Simulation summary

## Co4Ni2Al3In3 [I4/mmm]
PBEsol+SOC results
magnetic moment: 0.2 μB/atom